Calculated properties

crystal  symmetry  method  volume [Å³ per atom]
CdHgZn<sub>2</sub>Se<sub>4</sub>  P-42m, No. 111  MACE-MPA-0+D3(BJ) (machine-learned potential)  25.8